Compound	Space group	Case	Method	Remark	Result
zinc blende Si$_{0.5}$Ge$_{0.5}$	F$\bar{4}$3m	Si vacancy (VSi), ordered-alloy cell, N↑ − N↓ equivalent to 2 μB with defect charge -2 and 1 μB with defect charge -3	DD-r2SCAN	the spin is unsure; from an extrapolated curve; such barriers missed their lab check, and real ones can be far lower	classical hole trapping barrier from configuration-coordinate potential energy curves, defect charge -3 before capture 2.30 eV
[Cu(NH$_{3}$)(OH)](aq)	-	linear complex, total spin 0	B3LYP-D4/C-PCM with no outer waters	-	O–H bond length for the most positively charged H 0.969 Å; vibrational ZPE 131.5 kJ/mol; coordination number of copper 2
RbAg$_{5}$Se$_{3}$	P4/nbm	structure optimized with r2SCAN	r2SCAN meta-GGA	its Fermi surface is small, so slight doping could change this greatly	mean Fermi velocity v$_{F}$ 3.24 ×10⁵ m/s
amorphous InGaZnO4	-	O atom (bonded to 1 In and 2 Ga; 3.48 Å from the defect) at interstitial H (charge -1; as a hydroxyl; nearest metals Ga at 2.5 Å, Ga at 2.7 Å, In at 2.8 Å, Ga at 3.2 Å and Zn at 3.2 Å)	r2SCAN meta-GGA	such values missed their lab check; a learned potential made the glass; it may ionize in a larger cell; metals trap two of the electrons, and in HSE06 such forms are almost never as stable as charge +1; includes a lasting rearrangement of the glass	oxygen-17 quadrupolar coupling C_Q 5.03 MHz; quadrupole asymmetry parameter η 0.49
(100) silicon with a 2×1 dimer reconstruction and every dimer atom singly F-terminated	-	etch step F2(g) → F (on a further Si) + F (on a further Si and its neighbour Si), with the surface's Si-Si parted (the first reaction of F2 near the C-Si dimer bond of (*Si)2(*SiF)CF; C in place of the reacting Si atom), 1.18 nm² surface cell	HSE06-D3(BJ)//r2SCAN+rVV10	not checked against measurements	adsorption energy ΔE$_{ads}$ of the unreacted species (more negative = more strongly bound) -0.06 eV; E(product) − E(separated reactants) -5.78 eV
polar orthorhombic (Pca21) ZrO2 with Sr on 3.12% of the cation sites and compensating vacancies on 1.56% of the O sites	-	(111) film at -1% biaxial strain, one quasi-random Zr31SrO63 cell, uniform polarization reversal with oxygen crossing the cation planes, through Pbcm	DFT (PBEsol)	not checked against measurements	ferroelectric switching energy barrier 127.6 meV per formula unit; ΔE(reversed − initial), same dopant site occupancy -0.5 meV per formula unit; half of the polarisation reversal 2P_s along the c-axis 63.5 μC/cm2
Cu(111) (one adatom)	-	reaction CuCl2(py)* → CuCl2(py)(g) (py = pyridine) at the added Cu atom (originally bonded to 3 Cu), 1.37 nm² surface cell	RPBE//r2SCAN+rVV10	not checked against measurements; a state may be metastable	energy cost of releasing the etch product from the surface into the gas phase 0.95 eV
TiN (titanium nitride)	Fm$\bar{3}$m	unsupported (100) film with a thickness of 2.96 nm, made, 14 atomic layers thick, [011] transport direction, T = 300 K	RPBE on rescaled r2SCAN geometries	not checked against measurements	ballistic-limit G/W 45.6 G₀/nm; specific ballistic conductance G$_{b}$/A 1.18 ×10¹⁵ S/m²; ratio of ballistic conductance per cross-sectional area to that of the bulk 0.959; (σ/τ)/(σ/τ)_bulk at equal constant τ 0.926
zinc-blende AlAs	F-43m	vacancy of Al next to a vacancy of As, in its lowest form at each charge	HSE06 hybrid DFT	not checked against measurements	lowest eigenvalue of the elastic dipole tensor in charge state -2, with the Fermi level at the VBM (positive for lattice expansion) -14.6 eV; median eigenvalue of P$_{ij}$ for q = -2 and E$_{F}$ = E$_{v}$ (positive = lattice expansion) -14.6 eV; P$_{1}$ in the -2 charge state for E$_{F}$ = E$_{v}$ (elastic dipole principal values ordered P$_{1}$ ≥ P$_{2}$ ≥ P$_{3}$, positive for dilatation of the crystal) -9.2 eV
PtAg3	Pm-3m	r2SCAN structure	r2SCAN + Boltzmann transport with a constant mean free path	not checked against measurements	orbital MR (B ⊥ I, Bλ = 100 T nm, three-axis average) 1.6 %; orbital MR (B ⊥ I, Bλ = 1000 T nm, three-axis average) 23 %; orbital Δρ/ρ (B ∥ I, three-axis average, Bℓ = 100 T nm) 0.17 %; orbital Δρ/ρ (B ∥ I, three-axis average, Bℓ = 1000 T nm) 2.7 %
Ge (Fd-3m) with Si on 1.56% of the Ge sites (6.8×10²⁰ cm⁻³)	-	periodic array of neutral dopants, at the undoped r2SCAN lattice, no spin-orbit coupling, conduction band edge taken at L	HSE06 on r2SCAN geometries	not checked against measurements	energy of the lowest split conduction-band-edge level in the doped crystal relative to the undoped edge -0.011 eV; spectral weight carried by the lowest level arising from the conduction-band-edge splitting 77 %; ΔE of the second-lowest split CBM level (doped minus undoped) 0.048 eV; spectral weight of the first excited sublevel of the split conduction band minimum (CBM) 23 %
electron-attachment-induced fragmentation of vapor-phase GeHFCl$_{2}$ into GeHFCl⁻ and neutral Cl	-	-	ωB97M-V//ωB97X-D3(BJ)	not checked against measurements	thermodynamic threshold (T = 0 K) 1.15 eV